Computed values

According to HSE06, a magnesium interstitial in Si₂CN₄ in Aea2, orthorhombic has a d_min(Mg–N), q = +2 of 2.14 Å, a d_min(Mg–N), q = +1 of 2.04 Å and a d_min(Mg–N), q = 0 of 2.02 Å.

At the HSE06 level, a magnesium interstitial in Al₇BN₈ in Cm, monoclinic (an ordered alloy) (remark: the guest may have taken a host atom's site) shows a d_min(Mg–N), q = +1 of 2.03 Å and a d_min(Mg–N), q = 0 of 2.07 Å.

According to r2SCAN, interstitial Mg in InAl7N8 in Cm (an ordered alloy) has a d_min(Mg–N), q = +2 of 1.98 Å.

According to DD-RSH-CAM, substitutional magnesium on the aluminum site in ordered Sc₀.₁₂₅Al₀.₈₇₅N in Cm, monoclinic (an ordered alloy, on the 2a site with 4 N neighbours at a mean 1.91 Å) has a d_min(Mg–N), q = +1 of 1.99 Å, a distance of the Mg atom from the lattice site, charge +1 of 0.46 Å, a d_min(Mg–N), q = 0 of 2.01 Å and a distance of the Mg atom from the lattice site, charge 0 of 0.14 Å.

At the r2SCAN level, substitutional magnesium on the gallium site in ordered Ga₀.₁₂₅Al₀.₈₇₅N in Cm, monoclinic (an ordered alloy) shows a d_min(Mg–N), q = 0 of 1.99 Å, a distance of the Mg atom from the lattice site, charge 0 of 0.10 Å, a d_min(Mg–N), q = -1 of 2.02 Å and a distance of the Mg atom from the lattice site, charge -1 of 0.02 Å.

According to DD-RSH-CAM, a magnesium interstitial in YAl₃N₄ in Cm, monoclinic (an ordered alloy) has a d_min(Mg–N), q = +2 of 2.10 Å and a d_min(Mg–N), q = 0 of 2.08 Å.